First-principles data

Formula	Symmetry	Method	Bulk modulus [GPa]
VCoP2	P-3m1	DFT-r2SCAN	141